Calculated properties

r2SCAN+rVV10 run on amorphous Ge40Si23S37 (remark: a learned potential made the glass; this method failed its lab check; its conductivities tend to be low) finished: Allen–Feldman thermal conductivity κ_AF at T = 600 K = 0.289 W/(m·K)
r2SCAN+rVV10 run on a-Si₅₀H₅₀ (mass density 2.073 g cm⁻³) (remark: a learned potential made the glass; this method failed its lab check; its conductivities tend to be low) finished: Allen–Feldman thermal conductivity κ_AF at T = 600 K = 0.670 W/(m·K)
r2SCAN+rVV10 run on amorphous Zr58Hf15Sc14Ta13 oxide (remark: a learned potential made the glass; this method failed its lab check; its conductivities tend to be low) finished: Allen–Feldman thermal conductivity κ_AF at T = 600 K = 1.14 W/(m·K)
r2SCAN+rVV10 run on a-Si₆₈N₁₂H₂₀ (mass density 2.412 g cm⁻³) (remark: a learned potential made the glass; this method failed its lab check; its conductivities tend to be low) finished: Allen–Feldman thermal conductivity κ_AF at T = 100 K = 0.389 W/(m·K), Allen–Feldman thermal conductivity κ_AF at T = 150 K = 0.518 W/(m·K), Allen–Feldman thermal conductivity κ_AF at T = 200 K = 0.596 W/(m·K), Allen–Feldman thermal conductivity κ_AF at T = 250 K = 0.644 W/(m·K), Allen–Feldman thermal conductivity κ_AF at T = 400 K = 0.711 W/(m·K), Allen–Feldman thermal conductivity κ_AF at T = 500 K = 0.730 W/(m·K)
r2SCAN+rVV10 run on a-Si₂₇C₄₈N₁₀H₁₅ (mass density 2.221 g cm⁻³) (remark: a learned potential made the glass; this method failed its lab check; its conductivities tend to be low) finished: Allen–Feldman thermal conductivity κ_AF at T = 600 K = 1.13 W/(m·K)
r2SCAN+rVV10 run on amorphous 73.4SiO₂-26.6Al₂O₃ (mol%) (remark: a learned potential made the glass; this method failed its lab check; its conductivities tend to be low) finished: Allen–Feldman thermal conductivity κ_AF at T = 600 K = 1.14 W/(m·K)
r2SCAN+rVV10 run on amorphous 33.3Y₂O₃-38.7SiO₂-28ZrO₂ (mol%) (remark: a learned potential made the glass; this method failed its lab check; its conductivities tend to be low) finished: Allen–Feldman thermal conductivity κ_AF at T = 600 K = 0.930 W/(m·K)
r2SCAN+rVV10 run on a-Ge₂₀Sb₅S₄₈Te₂₇ (remark: a learned potential made the glass; this method failed its lab check; its conductivities tend to be low) finished: Allen–Feldman thermal conductivity κ_AF at T = 600 K = 0.144 W/(m·K)
r2SCAN+rVV10 run on amorphous Ta36Al35Hf29 oxide (remark: a learned potential made the glass; this method failed its lab check; its conductivities tend to be low) finished: Allen–Feldman thermal conductivity κ_AF at T = 100 K = 0.353 W/(m·K), Allen–Feldman thermal conductivity κ_AF at T = 150 K = 0.500 W/(m·K), Allen–Feldman thermal conductivity κ_AF at T = 200 K = 0.613 W/(m·K), Allen–Feldman thermal conductivity κ_AF at T = 250 K = 0.698 W/(m·K), Allen–Feldman thermal conductivity κ_AF at T = 400 K = 0.843 W/(m·K), Allen–Feldman thermal conductivity κ_AF at T = 500 K = 0.891 W/(m·K)
r2SCAN+rVV10 run on a-Ge₂₈Te₆₀Se₁₂ (remark: a learned potential made the glass; this method failed its lab check; its conductivities tend to be low) finished: Allen–Feldman thermal conductivity κ_AF at T = 100 K = 0.121 W/(m·K), Allen–Feldman thermal conductivity κ_AF at T = 150 K = 0.125 W/(m·K), Allen–Feldman thermal conductivity κ_AF at T = 200 K = 0.127 W/(m·K), Allen–Feldman thermal conductivity κ_AF at T = 250 K = 0.128 W/(m·K), Allen–Feldman thermal conductivity κ_AF at T = 400 K = 0.129 W/(m·K), Allen–Feldman thermal conductivity κ_AF at T = 500 K = 0.129 W/(m·K)
r2SCAN+rVV10 run on amorphous As30Ge11Te59 (remark: a learned potential made the glass; this method failed its lab check; its conductivities tend to be low) finished: Allen–Feldman thermal conductivity κ_AF at T = 600 K = 0.124 W/(m·K)
r2SCAN+rVV10 run on amorphous 36.2La₂O₃-46.2HfO₂-17.7Al₂O₃ (mol%) (remark: a learned potential made the glass; this method failed its lab check; its conductivities tend to be low) finished: Allen–Feldman thermal conductivity κ_AF at T = 100 K = 0.386 W/(m·K), Allen–Feldman thermal conductivity κ_AF at T = 150 K = 0.523 W/(m·K), Allen–Feldman thermal conductivity κ_AF at T = 200 K = 0.622 W/(m·K), Allen–Feldman thermal conductivity κ_AF at T = 250 K = 0.692 W/(m·K), Allen–Feldman thermal conductivity κ_AF at T = 400 K = 0.800 W/(m·K), Allen–Feldman thermal conductivity κ_AF at T = 500 K = 0.833 W/(m·K)
r2SCAN+rVV10 run on amorphous 56.2In₂O₃-43.8SnO₂ (mol%) (remark: a learned potential made the glass; this method failed its lab check; its conductivities tend to be low) finished: Allen–Feldman thermal conductivity κ_AF at T = 600 K = 0.922 W/(m·K)
r2SCAN+rVV10 run on amorphous 67HfO₂-27SiO₂-6TiO₂ (mol%) (remark: a learned potential made the glass; this method failed its lab check; its conductivities tend to be low) finished: Allen–Feldman thermal conductivity κ_AF at T = 100 K = 0.343 W/(m·K), Allen–Feldman thermal conductivity κ_AF at T = 150 K = 0.470 W/(m·K), Allen–Feldman thermal conductivity κ_AF at T = 200 K = 0.565 W/(m·K), Allen–Feldman thermal conductivity κ_AF at T = 250 K = 0.636 W/(m·K), Allen–Feldman thermal conductivity κ_AF at T = 400 K = 0.758 W/(m·K), Allen–Feldman thermal conductivity κ_AF at T = 500 K = 0.798 W/(m·K)
r2SCAN+rVV10 run on amorphous Zr48Al32Hf20 oxide (remark: a learned potential made the glass; this method failed its lab check; its conductivities tend to be low) finished: Allen–Feldman thermal conductivity κ_AF at T = 600 K = 1.18 W/(m·K)
r2SCAN+rVV10 run on amorphous As27Si6Te49S18 (remark: a learned potential made the glass; this method failed its lab check; its conductivities tend to be low) finished: Allen–Feldman thermal conductivity κ_AF at T = 600 K = 0.135 W/(m·K)
r2SCAN+rVV10 run on a-As₃₂Ge₃₂Se₃₆ (remark: a learned potential made the glass; this method failed its lab check; its conductivities tend to be low) finished: Allen–Feldman thermal conductivity κ_AF at T = 100 K = 0.163 W/(m·K), Allen–Feldman thermal conductivity κ_AF at T = 150 K = 0.175 W/(m·K), Allen–Feldman thermal conductivity κ_AF at T = 200 K = 0.180 W/(m·K), Allen–Feldman thermal conductivity κ_AF at T = 250 K = 0.182 W/(m·K), Allen–Feldman thermal conductivity κ_AF at T = 400 K = 0.185 W/(m·K), Allen–Feldman thermal conductivity κ_AF at T = 500 K = 0.186 W/(m·K)
r2SCAN+rVV10 run on amorphous 57.1ZrO₂-14.3Bi₂O₃-28.6WO₃ (mol%) (remark: a learned potential made the glass; this method failed its lab check; its conductivities tend to be low) finished: Allen–Feldman thermal conductivity κ_AF at T = 600 K = 0.766 W/(m·K)
r2SCAN+rVV10 run on amorphous In61Al39 oxide (remark: a learned potential made the glass; this method failed its lab check; its conductivities tend to be low) finished: Allen–Feldman thermal conductivity κ_AF at T = 100 K = 0.409 W/(m·K), Allen–Feldman thermal conductivity κ_AF at T = 150 K = 0.558 W/(m·K), Allen–Feldman thermal conductivity κ_AF at T = 200 K = 0.664 W/(m·K), Allen–Feldman thermal conductivity κ_AF at T = 250 K = 0.740 W/(m·K), Allen–Feldman thermal conductivity κ_AF at T = 400 K = 0.862 W/(m·K), Allen–Feldman thermal conductivity κ_AF at T = 500 K = 0.899 W/(m·K)
r2SCAN+rVV10 run on amorphous Ge40Te36Se24 (remark: a learned potential made the glass; this method failed its lab check; its conductivities tend to be low) finished: Allen–Feldman thermal conductivity κ_AF at T = 600 K = 0.154 W/(m·K)
r2SCAN+rVV10 run on amorphous Ge19In16As5Se60 (remark: a learned potential made the glass; this method failed its lab check; its conductivities tend to be low) finished: Allen–Feldman thermal conductivity κ_AF at T = 100 K = 0.156 W/(m·K), Allen–Feldman thermal conductivity κ_AF at T = 150 K = 0.168 W/(m·K), Allen–Feldman thermal conductivity κ_AF at T = 200 K = 0.173 W/(m·K), Allen–Feldman thermal conductivity κ_AF at T = 250 K = 0.175 W/(m·K), Allen–Feldman thermal conductivity κ_AF at T = 400 K = 0.178 W/(m·K), Allen–Feldman thermal conductivity κ_AF at T = 500 K = 0.179 W/(m·K)
r2SCAN+rVV10 run on amorphous Hf74Al19Si7 oxide (remark: a learned potential made the glass; this method failed its lab check; its conductivities tend to be low) finished: Allen–Feldman thermal conductivity κ_AF at T = 100 K = 0.383 W/(m·K), Allen–Feldman thermal conductivity κ_AF at T = 150 K = 0.540 W/(m·K), Allen–Feldman thermal conductivity κ_AF at T = 200 K = 0.664 W/(m·K), Allen–Feldman thermal conductivity κ_AF at T = 250 K = 0.757 W/(m·K), Allen–Feldman thermal conductivity κ_AF at T = 400 K = 0.912 W/(m·K), Allen–Feldman thermal conductivity κ_AF at T = 500 K = 0.961 W/(m·K)
r2SCAN+rVV10 run on amorphous 39.9La₂O₃-60.1TiO₂ (mol%) (remark: a learned potential made the glass; this method failed its lab check; its conductivities tend to be low) finished: Allen–Feldman thermal conductivity κ_AF at T = 600 K = 0.882 W/(m·K)
r2SCAN+rVV10 run on amorphous 71.7Al₂O₃-17B₂O₃-11.3SiO₂ (mol%) (remark: a learned potential made the glass; this method failed its lab check; its conductivities tend to be low) finished: Allen–Feldman thermal conductivity κ_AF at T = 100 K = 0.508 W/(m·K), Allen–Feldman thermal conductivity κ_AF at T = 150 K = 0.797 W/(m·K), Allen–Feldman thermal conductivity κ_AF at T = 200 K = 1.02 W/(m·K), Allen–Feldman thermal conductivity κ_AF at T = 250 K = 1.19 W/(m·K), Allen–Feldman thermal conductivity κ_AF at T = 400 K = 1.47 W/(m·K), Allen–Feldman thermal conductivity κ_AF at T = 500 K = 1.56 W/(m·K)
r2SCAN+rVV10 run on a-Al₂₅Si₁₂.₅O₆₂.₅ (remark: a learned potential made the glass; this method failed its lab check; its conductivities tend to be low) finished: Allen–Feldman thermal conductivity κ_AF at T = 100 K = 0.513 W/(m·K), Allen–Feldman thermal conductivity κ_AF at T = 150 K = 0.792 W/(m·K), Allen–Feldman thermal conductivity κ_AF at T = 200 K = 1.00 W/(m·K), Allen–Feldman thermal conductivity κ_AF at T = 250 K = 1.16 W/(m·K), Allen–Feldman thermal conductivity κ_AF at T = 400 K = 1.43 W/(m·K), Allen–Feldman thermal conductivity κ_AF at T = 500 K = 1.52 W/(m·K)
r2SCAN+rVV10 run on a-Ge₄₇Se₃₁Te₂₂ (remark: a learned potential made the glass; this method failed its lab check; its conductivities tend to be low) finished: Allen–Feldman thermal conductivity κ_AF at T = 100 K = 0.163 W/(m·K), Allen–Feldman thermal conductivity κ_AF at T = 150 K = 0.173 W/(m·K), Allen–Feldman thermal conductivity κ_AF at T = 200 K = 0.177 W/(m·K), Allen–Feldman thermal conductivity κ_AF at T = 250 K = 0.178 W/(m·K), Allen–Feldman thermal conductivity κ_AF at T = 400 K = 0.181 W/(m·K), Allen–Feldman thermal conductivity κ_AF at T = 500 K = 0.181 W/(m·K)
r2SCAN+rVV10 run on a-In₈Se₆₁S₃₁ (remark: a learned potential made the glass; this method failed its lab check; its conductivities tend to be low) finished: Allen–Feldman thermal conductivity κ_AF at T = 100 K = 0.122 W/(m·K), Allen–Feldman thermal conductivity κ_AF at T = 150 K = 0.128 W/(m·K), Allen–Feldman thermal conductivity κ_AF at T = 200 K = 0.130 W/(m·K), Allen–Feldman thermal conductivity κ_AF at T = 250 K = 0.131 W/(m·K), Allen–Feldman thermal conductivity κ_AF at T = 400 K = 0.132 W/(m·K), Allen–Feldman thermal conductivity κ_AF at T = 500 K = 0.132 W/(m·K)
r2SCAN+rVV10 run on amorphous 80.2ZnO-19.8Ga₂O₃ (mol%) (remark: a learned potential made the glass; this method failed its lab check; its conductivities tend to be low) finished: Allen–Feldman thermal conductivity κ_AF at T = 600 K = 0.885 W/(m·K)
r2SCAN+rVV10 run on a-Ge₃₅Ga₁₈Te₂₆Se₂₁ (remark: a learned potential made the glass; this method failed its lab check; its conductivities tend to be low) finished: Allen–Feldman thermal conductivity κ_AF at T = 600 K = 0.193 W/(m·K)
r2SCAN+rVV10 run on amorphous 66In₂O₃-34Ga₂O₃ (mol%) (remark: a learned potential made the glass; this method failed its lab check; its conductivities tend to be low) finished: Allen–Feldman thermal conductivity κ_AF at T = 600 K = 0.892 W/(m·K)
r2SCAN+rVV10 run on a-Si₀.₈₂Mg₀.₁₈O₁.₄₃₉N₀.₂₅₄ (remark: a learned potential made the glass; the cells have voids; this method failed its lab check; its conductivities tend to be low) finished: Allen–Feldman thermal conductivity κ_AF at T = 100 K = 0.461 W/(m·K), Allen–Feldman thermal conductivity κ_AF at T = 150 K = 0.667 W/(m·K), Allen–Feldman thermal conductivity κ_AF at T = 200 K = 0.813 W/(m·K), Allen–Feldman thermal conductivity κ_AF at T = 250 K = 0.918 W/(m·K), Allen–Feldman thermal conductivity κ_AF at T = 400 K = 1.10 W/(m·K), Allen–Feldman thermal conductivity κ_AF at T = 500 K = 1.17 W/(m·K)
r2SCAN+rVV10 run on a-Si₅₇C₃₁N₁₂ (mass density 2.736 g cm⁻³) (remark: a learned potential made the glass; this method failed its lab check; its conductivities tend to be low) finished: Allen–Feldman thermal conductivity κ_AF at T = 600 K = 1.30 W/(m·K)